Simulation summary

## NiRbO₂ (space group C2/m)
r2SCAN+U results
shear modulus: 16 GPa
Young's modulus: 43 GPa

## α-SnSe, temperature: 600, bands: hse06, carriers: electrons, doping: 19
perturbation theory (r2SCAN) results
electronic permittivity, as AMSET was given it: 16.2

## OsRu₃Si₄ (space group Im3̄m)
PBEsol results
density: 10.14 g/cm³
energy above competing phases: 3 meV/atom
states at Fermi level: 0.13 per eV per atom

## CsRu(CN)3 (space group R3m), (21-31) surface
r2SCAN+rVV10 results
surface energy: 0.73 J/m²

## Cr₂Ni₂Ge₂O₉ (011̄3) surface (space group P3̄c1)
r2SCAN+U results
remark: may be polar
surface energy: 1.72 J/m²

## V₂TiCr₂O₁₀ (space group Pc)
r2SCAN+U results
remark: without scattering by spins
lattice thermal conductivity along a at 300 K by the Boltzmann equation in r2SCAN+U: 7.61 W/(m K)
lattice thermal conductivity along b at 300 K by the Boltzmann equation in r2SCAN+U: 7.56 W/(m K)
lattice thermal conductivity along c at 300 K by the Boltzmann equation in r2SCAN+U: 8.69 W/(m K)
lattice thermal conductivity in its best direction at 300 K by the Boltzmann equation in r2SCAN+U: 8.73 W/(m K)
mean lattice thermal conductivity with one isotope of each element at 300 K by the Boltzmann equation in r2SCAN+U: 7.97 W/(m K)

## Lu3ScO6 (space group Ia-3)
HSE06 results
calculated band gap: 5.41 eV

## AlGa₂Ni₃ (space group P3̄m1)
r2SCAN results
magnetic moment: 0.00 μB per atom

## NiBaF₆ (space group R3̄m), wavelength: 193
HSE06 results
refractive index at 193 nm on HSE06's bands: 2.07
birefringence at 193 nm on HSE06's bands: 0.200

## stannite-type ZnCu₂SiTe₄, temperature: 300
r2SCAN results
lattice thermal conductivity along c at 300 K by the Boltzmann equation in r2SCAN: 7.33 W/(m K)

## B1 InP (311) surface
r2SCAN results
remark: perhaps lowered by a distortion
surface energy: 0.51 J/m²
experimental value: InP (F-43m): surface energy = 0.86 J/m² ((110) face, fracture surface energy)

## BePt4S5 (space group P42/m)
r2SCAN results
magnetic moment: 0.00 μB per atom

## Hf₃C₂O (space group C2/m)
r2SCAN results
volume: 12.3 Å³ per atom

## Hf₂O₃Se (space group P2₁)
r2SCAN+rVV10 results
formation energy: -3.12 eV per atom

## Y₂Te₃ (space group Immm)
HSE06+D3 results
calculated least direct gap: 1.75 eV
density: 5.67 g/cm³
energy above competing phases: 74 meV/atom

## Fe₃Se (space group Pmmn)
r2SCAN results
remark: the magnetic order is undecided
magnetic moment: 2.02 μB per atom